Computed values

Q: What does r²SCAN give for Ge:P (Fd-3m, [P] = 6.8×10²⁰ cm⁻³, 1.56% of Ge sites) (periodic array of neutral dopants, at the undoped r2SCAN lattice) (remark: rough, as the carriers share unlike valleys)?
A: The mean linear lattice strain if the cell were freed is 0.061 % and the linear lattice strain per dopant density is 0.89 Å³.

Q: What does r²SCAN+rVV10 give for 2H-WS2 (P63/mmc) with P on 1% of the S sites (3.7×10²⁰ cm⁻³) (bulk layered crystal, periodic array of neutral dopants, at the undoped r2SCAN+rVV10 lattice) (remark: not checked against measurements)?
A: The mean linear lattice strain if the cell were freed is -0.092 %, the lattice strain along c if the cell were freed is -0.457 %, the lattice strain perpendicular to c if the cell were freed is 0.091 %, the linear lattice strain per dopant density is -2.50 Å³ and the calculated change in the band gap from the dopants' lattice strain alone is -0.025 eV.

Q: What does r²SCAN give for InGaZnO4 (R3m) with Sb on 25% of the In sites (3.1×10²¹ cm⁻³) (crystal with Ga and Zn in separate layers, periodic array of neutral dopants, at the undoped r2SCAN lattice) (remark: not checked against measurements)?
A: The mean linear lattice strain if the cell were freed is 0.619 %, the lattice strain along c if the cell were freed is 0.099 %, the lattice strain perpendicular to c if the cell were freed is 0.879 %, the linear lattice strain per dopant density is 2.02 Å³ and the calculated change in the band gap from the dopants' lattice strain alone is -0.058 eV.

Q: What does r²SCAN give for Ge (Fd-3m) with Si on 0.781% of the Ge sites (3.4×10²⁰ cm⁻³) (periodic array of neutral dopants, at the undoped r2SCAN lattice)?
A: The mean linear lattice strain if the cell were freed is -0.037 % and the linear lattice strain per dopant density is -1.07 Å³.

Q: What does r²SCAN give for InAs (F-43m) with Se on 3.12% of the As sites (5.6×10²⁰ cm⁻³) (periodic array of neutral dopants, at the undoped r2SCAN+rVV10 lattice) (remark: not checked against measurements; rough, as the carriers share unlike valleys)?
A: The mean linear lattice strain if the cell were freed is 0.225 %, the linear lattice strain per dopant density is 4.05 Å³ and the calculated change in the band gap from the dopants' lattice strain alone is -0.037 eV.

Task: estimate the r²SCAN result for SnO$_{2}$ (P42/mnm) at a substitutional Sb doping level of 5.7×10²⁰/cm³ (2.08% of Sn positions) (periodic array of neutral dopants, at the undoped r2SCAN lattice) (remark: not checked against measurements).
Answer: mean linear lattice strain if the cell were freed 0.095 %, lattice strain along c if the cell were freed 0.124 %, lattice strain perpendicular to c if the cell were freed 0.080 %, linear lattice strain per dopant density 1.65 Å³ and calculated change in the band gap from the dopants' lattice strain alone -0.034 eV

Q: What does r²SCAN give for Ta-substituted β-Ga$_{2}$O$_{3}$ (C2/m, Ta on Ga sites, Ta/(Ta+Ga) = 4.17 at.%, 1.6×10²¹ cm⁻³) (periodic array of neutral dopants, site beside 6 O, at the undoped r2SCAN lattice) (remark: not checked against measurements)?
A: The mean linear lattice strain if the cell were freed is 0.684 %, the lattice strain along a if the cell were freed is 0.529 %, the lattice strain along b if the cell were freed is 0.965 %, the lattice strain normal to a and b if the cell were freed is 0.556 %, the linear lattice strain per dopant density is 4.31 Å³ and the calculated change in the band gap from the dopants' lattice strain alone is -0.162 eV.

Task: estimate the r²SCAN result for bulk SiGe (F-43m) in which 3.12% of the silicon sites are occupied by indium (impurity density 7.3×10²⁰ cm⁻³) (ordered alloy, periodic array of neutral dopants, at the undoped r2SCAN lattice) (remark: not checked against measurements).
Answer: mean linear lattice strain if the cell were freed 0.295 %, linear lattice strain per dopant density 4.03 Å³ and calculated change in the band gap from the dopants' lattice strain alone 0.014 eV

Task: estimate the r²SCAN result for bulk SiGe (F-43m) in which 0.926% of the silicon sites are occupied by boron (impurity density 2.2×10²⁰ cm⁻³) (ordered alloy, periodic array of neutral dopants, at the undoped r2SCAN lattice) (remark: not checked against measurements).
Answer: mean linear lattice strain if the cell were freed -0.125 %, linear lattice strain per dopant density -5.74 Å³ and calculated change in the band gap from the dopants' lattice strain alone -0.006 eV

Q: What does r²SCAN give for bulk GaAs (F-43m) in which 1.56% of the arsenic sites are occupied by silicon (impurity density 3.4×10²⁰ cm⁻³) (periodic array of neutral dopants, at the undoped r2SCAN lattice)?
A: The mean linear lattice strain if the cell were freed is -0.017 % and the linear lattice strain per dopant density is -0.51 Å³.

Task: estimate the r²SCAN result for P-substituted 3C-SiC (F-43m, 1.56% of the C sublattice, dopant concentration 7.6×10²⁰ cm⁻³) (periodic array of neutral dopants, at the undoped r2SCAN lattice) (remark: not checked against measurements).
Answer: mean linear lattice strain if the cell were freed 0.291 %, linear lattice strain per dopant density 3.85 Å³ and calculated change in the band gap from the dopants' lattice strain alone 0.006 eV

Q: What does r²SCAN give for F-43m InAs with [C_In] = 1.1×10²¹ cm⁻³ (6.25% of In sites) (periodic array of neutral dopants, at the undoped r2SCAN+rVV10 lattice) (remark: not checked against measurements)?
A: The mean linear lattice strain if the cell were freed is -1.192 %, the linear lattice strain per dopant density is -10.73 Å³ and the calculated change in the band gap from the dopants' lattice strain alone is 0.196 eV.